Task: estimate the optB86b-vdW result for InAlP2 (100) (#115) (10.0 Å film).
Answer: electron affinity χ 4.5 eV